DFT results

otherwise H-covered Si(111), reaction Ge2H6(g) → Ge2H5* + H* (dissociative adsorption) at two neighbouring top atoms (bare Si and bare Si), 1.15 nm² cell by RPBE//r2SCAN+rVV10 (remark: not checked against measurements) => adsorption energy before reaction (negative if bound) -0.01 eV, reaction energy ΔE, separated reactants → product -2.11 eV
hydroxylated (101) surface of α-cristobalite SiO2, 4.9 OH nm⁻², all single silanols, reaction O-MoCl4* + H2S → O-MoCl3(SH)* + HCl (co-reactant's ligand exchange; following O-H* + MoCl5 → O-MoCl4* + HCl; the grafted Mo is bonded to one O of the surface), 1.63 nm² surface cell by HSE06-D3(BJ)//r2SCAN+rVV10 (remark: not checked against measurements) => adsorption energy before reaction (negative if bound) -0.71 eV, energy of the separated products relative to the separated reactants 0.02 eV, reaction energy for the lowest-energy site found, between separated reactants and separated products -0.15 eV, energy of reaction from isolated reactants to adsorbed products, before any product desorbs -0.49 eV, E_des of the gaseous product 0.51 eV
Si0.5Ge0.5(100)-(2×1), with one H on each dimer atom, etch step (*Si)2(*SiH)GeH + HCl(g) → (*Si)2GeHCl + *SiH2 (HCl breaking the Ge-Si dimer bond), at a site where one Ge atom starts bonded to H at 1.54, Si at 2.40, Si at 2.41, Si at 2.44 Å, 1.22 nm² cell by HSE06-D3(BJ)//r2SCAN+rVV10 (remark: not checked against measurements; one random arrangement of the alloy) => adsorption energy before reaction (negative if bound) -0.19 eV, ΔE_rxn (separated reactants → product) -0.64 eV
(001) facet of CuCl2, ligand transfer Cl* + Al(CH3)3 → CH3* + AlCl(CH3)2, which hands CH3 to a top Cu atom (originally bonded to 4 Cl), 1.67 nm² surface cell by RPBE//r2SCAN+rVV10 (remark: not checked against measurements; a lower magnetic state may exist; its electronic state is in doubt) => adsorption energy before reaction (negative if bound) 0.23 eV, ΔE (separated reactants → separated products) -0.56 eV, energy of reaction from the isolated reactants to the adsorbed products, without desorption -0.11 eV, desorption energy (E_des) of the gas-phase product -0.45 eV
adsorbate-free GaN(11-20), reaction NH3(g) → NH2* + H* (dissociative adsorption; NH2 goes to the Ga atom and H to the N atom) at two bonded surface atoms (bare Ga and bare N), 1.14 nm² surface cell by RPBE//r2SCAN+rVV10 (remark: not checked against measurements) => adsorption energy before reaction (negative if bound) -1.08 eV, reaction energy ΔE, separated reactants → product -0.76 eV
H-saturated 4H-SiC(0001) with single-bilayer steps, reaction Cl(g) + H* → HCl(g) (abstraction by a radical) at a surface C atom at a step's edge, 2.62 nm² surface cell by HSE06-D3(BJ)//r2SCAN+rVV10 (remark: not checked against measurements; other bonds change too) => adsorption energy before reaction (negative if bound) -0.26 eV, energy of the separated products relative to the separated reactants -0.07 eV, energy of reaction from isolated reactants to adsorbed products, before any product desorbs -0.35 eV, E_des of the gaseous product 0.29 eV
OH-terminated α-Al2O3(0001) with a bridging-OH coverage of 15.3 per nm², reaction O-H* + MoOCl4 → O-MoOCl3* + HCl (first ligand exchange), 1.37 nm² surface cell by HSE06-D3(BJ)//r2SCAN+rVV10 (remark: not checked against measurements) => adsorption energy before reaction (negative if bound) -1.01 eV, energy of the separated products relative to the separated reactants -0.51 eV, reaction energy for the lowest-energy site found, between separated reactants and separated products -1.05 eV, energy of reaction from isolated reactants to adsorbed products, before any product desorbs -1.07 eV, E_des of the gaseous product 0.56 eV
bare Ru(0001), reaction N2H4 → NHNH2* + H* (dissociative adsorption), 1.01 nm² cell by r2SCAN+rVV10 (remark: not checked against measurements) => adsorption energy before reaction (negative if bound) -1.90 eV, reaction energy ΔE, separated reactants → product -2.69 eV
clean (-111) facet of m-HfO2, etch step *Hf + *OH + HBr(g) → *Hf-Br + H2O(g) (HBr turning OH into H2O; once the site has reacted with 1 HBr), 1.31 nm² surface cell by ωB97M-V//r2SCAN+rVV10 (remark: not checked against measurements) => adsorption energy before reaction (negative if bound) -0.48 eV, energy of reaction from the isolated reactants to the adsorbed products, without desorption -0.82 eV
otherwise H-terminated GaN(0001) with one Mg atom substituted at the nearest equivalent top-layer site not bonded to the reaction site, reaction NH3(g) + CH3* → NH2* + CH4(g) (exchange with a surface group; the molecule's H atom bonds to the surface group's C atom, and the rest of the molecule stays on the surface) at a surface Ga atom, 3/4 ML H, with an H-terminated Ga neighbour, 1.05 nm² supercell by r2SCAN+rVV10 (remark: not checked against measurements; other bonds change too; the surface rearranged as it relaxed) => adsorption energy before reaction (negative if bound) -0.69 eV, energy of the separated products relative to the separated reactants -0.59 eV, energy of reaction from isolated reactants to adsorbed products, before any product desorbs -0.77 eV, E_des of the gaseous product 0.18 eV
monoclinic ZrO2(001) ALD starting surface with 7.5 bridging hydroxyls (OH) per nm², reaction O-H* + AlMe2Cl → O-AlMeCl* + CH4 (first ligand exchange), 1.07 nm² surface cell by HSE06-D3(BJ)//r2SCAN+rVV10 (remark: not checked against measurements) => adsorption energy before reaction (negative if bound) -2.36 eV, energy of the separated products relative to the separated reactants -2.41 eV, reaction energy for the lowest-energy site found, between separated reactants and separated products -3.91 eV, energy of reaction from isolated reactants to adsorbed products, before any product desorbs -2.61 eV, E_des of the gaseous product 0.20 eV
bare Ir(111), etch step CCl4(g) → CCl (on 1 Ir) + Cl (on 1 Ir) + 2 Cl (each on 3 Ir) (CCl4 breaking its C-Cl bond), 1.02 nm² cell by rev-vdW-DF2//r2SCAN+rVV10 (remark: not checked against measurements) => adsorption energy before reaction (negative if bound) -0.55 eV, ΔE_rxn (separated reactants → product) -3.23 eV
4H-SiC(0001) with all other sites capped by H, reaction H2(g) + Cl* → H* + HCl(g) (exchange with a surface group; the two bonds swap partners) at a surface Si atom, Si-H at a neighbouring site, 0.98 nm² periodic surface cell by r2SCAN+rVV10 (remark: not checked against measurements) => adsorption energy before reaction (negative if bound) -0.03 eV, energy of the separated products relative to the separated reactants 1.01 eV, energy of reaction from isolated reactants to adsorbed products, before any product desorbs 0.90 eV, E_des of the gaseous product 0.11 eV
clean Ge(001)-2×1, reaction BH3(g) → BH2* + H* (dissociative adsorption; BH2 goes to the B atom and H to the Ge atom) at the two atoms of one dimer (bare Ge and bare B), 2.56 nm² cell by rev-vdW-DF2//r2SCAN+rVV10 (remark: not checked against measurements) => adsorption energy before reaction (negative if bound) -1.89 eV, reaction energy ΔE, separated reactants → product -1.40 eV
Br/Ge(001)-(2×1), reaction H2(g) + Br* → H* + HBr(g) (exchange with a surface group; the two bonds swap partners) at a surface Ge atom, 2.56 nm² surface cell by r2SCAN+rVV10 (remark: not checked against measurements) => adsorption energy before reaction (negative if bound) -0.03 eV, energy of the separated products relative to the separated reactants 0.73 eV, energy of reaction from isolated reactants to adsorbed products, before any product desorbs 0.53 eV, E_des of the gaseous product 0.19 eV
β-ZrF4(-111), ligand transfer F* + BCl3 → Cl* + BFCl2, which hands Cl to a top Zr atom (originally bonded to 6 F), 1.80 nm² cell by RPBE//r2SCAN+rVV10 (remark: not checked against measurements) => adsorption energy before reaction (negative if bound) 0.39 eV, ΔE (separated reactants → separated products) -0.19 eV, energy of reaction from the isolated reactants to the adsorbed products, without desorption 0.05 eV, desorption energy (E_des) of the gas-phase product -0.24 eV
β-Si3N4(0001) with 6.0 NH2 and 6.0 NH per nm², reaction N-H* + Ru(EtCp)2 → N-Ru(EtCp)* + EtCpH (first ligand exchange), 1.50 nm² cell by HSE06-D3(BJ)//r2SCAN+rVV10 (remark: not checked against measurements) => adsorption energy before reaction (negative if bound) -0.81 eV, energy of the separated products relative to the separated reactants 2.00 eV, reaction energy for the lowest-energy site found, between separated reactants and separated products 1.92 eV, energy of reaction from isolated reactants to adsorbed products, before any product desorbs 1.66 eV, E_des of the gaseous product 0.33 eV
clean GaAs(001)-c(4×4)β, reaction SiH4(g) → SiH3* + H* (dissociative adsorption) at the two atoms of one dimer (bare As and bare As), the dimer is the middle one of its block, 1.28 nm² cell by RPBE//r2SCAN+rVV10 (remark: not checked against measurements) => adsorption energy before reaction (negative if bound) 0.19 eV
bixbyite-structure In2O3(111) fluorinated to 3.4 F per nm², ligand transfer F* + SOCl2 → Cl* + SOFCl, which hands Cl to a top In atom (originally bonded to 3 O and 3 F), 1.78 nm² surface cell by r2SCAN+rVV10 (remark: not checked against measurements) => adsorption energy before reaction (negative if bound) -0.99 eV, energy of reaction from the isolated reactants to the adsorbed products, without desorption 0.21 eV, ΔE_rxn (separated reactants → separated products, lowest-energy surface configuration found) -0.44 eV
adsorbate-free Cu2O(111), ligand transfer O* + Hacac → O-H* + acac*, which hands acac to a top Cu atom (originally bonded to 1 O), 1.24 nm² surface cell by r2SCAN+rVV10 (remark: not checked against measurements) => adsorption energy before reaction (negative if bound) -1.47 eV, ΔE_rxn (separated reactants → product) -1.41 eV
bixbyite-structure Y2O3(111) fluorinated to 3.1 F per nm², ligand transfer F* + SiCl2(CH3)2 → Cl* + SiFCl(CH3)2, which hands Cl to a top Y atom (originally bonded to 3 O and 3 F), 1.94 nm² surface cell by HSE06-D3(BJ)//r2SCAN+rVV10 (remark: not checked against measurements) => adsorption energy before reaction (negative if bound) -0.96 eV, ΔE (separated reactants → separated products) -0.55 eV, energy of reaction from the isolated reactants to the adsorbed products, without desorption -1.49 eV, desorption energy (E_des) of the gas-phase product 0.94 eV
(010) surface of fluorinated β-Ga2O3, 11.6 F atoms/nm², ligand transfer F* + Al(CH3)3 → CH3* + AlF(CH3)2, which hands CH3 to a top Ga atom (originally bonded to 3 F and 2 O; already with 2 CH3 in place of as many F; already 2.8 Å from its original site), 1.37 nm² surface cell by r2SCAN+rVV10 (remark: not checked against measurements; the surface is metastable, as it has a lower form) => adsorption energy before reaction (negative if bound) -1.43 eV
fluorine-covered rutile SnO2(110) slab with 4.7 atop and 4.7 bridge-site F atoms per nm², etch step *SnF + HCl(g) → *SnF-Cl + H (on 1 F) (HCl splitting its H-Cl bond), 1.29 nm² surface cell by rev-vdW-DF2//r2SCAN+rVV10 (remark: not checked against measurements; sensitive to the slab's thickness) => adsorption energy before reaction (negative if bound) -0.29 eV
H-covered InP(001)-2×2, reaction Ga(CH3)3(g) + H* → Ga(CH3)2* + CH4(g) (exchange with a surface group; the molecule's C atom bonds to the surface group's H atom, and the rest of the molecule stays on the surface) at a surface P atom, one H on each dimer, 1.39 nm² cell by HSE06-D3(BJ)//r2SCAN+rVV10 (remark: not checked against measurements) => adsorption energy before reaction (negative if bound) -1.10 eV, energy of the separated products relative to the separated reactants -1.19 eV, energy of reaction from isolated reactants to adsorbed products, before any product desorbs -1.39 eV, E_des of the gaseous product 0.21 eV